Calculated properties

Calculations on the (110) MgYPdAu surface (F-43m, cubic) (film 4.8 angstroms in thickness) with HSE06 (remark: doubtful: it includes the strain energy of another functional's geometry) yield a surface energy γ of 0.95 J m⁻². With HSE06, we obtain for the (100) Fe3Ir8 surface (C2/m, monoclinic) (film 12.2 angstroms in thickness) (remark: doubtful) an E_vac − EF of 4.94 eV. With r²SCAN, we obtain for the (010) surface of SrScCuTe3 (P21/m) (4.2 Å film) an EA of 3.31 eV. Calculations on Na on the Hf site in HfTi3Nb2N6 (P4/mmm, tetragonal) (1-in-4 replacement) with r²SCAN yield a substitutional energy of 1.69 eV. Calculations on a neutral As vacancy in RuAsO4 (I41md) (24-atom cell) with GGA-PBEsol yield a DOS within ~0.4 eV of EF of 0.401 states/eV per atom. With GGA-PBEsol, we obtain for a neutral La-site vacancy in Ca3La2 (R-3m, rhombohedral) (35 atoms/cell) a DOS within ~0.4 eV of EF of 1.406 states/eV per atom. Calculations on the (10-10) surface of LiTbSe2 (R-3m) (4.7 Å film) with GGA-PBEsol yield a calculated E_gap of 0.00 eV. With HSE06, we obtain for a neutral vanadium-site vacancy (site 1 of 2) in V2CGe (R3m, rhombohedral) (28 atoms/cell) a DOS within ~0.4 eV of EF of 0.397 states/eV per atom.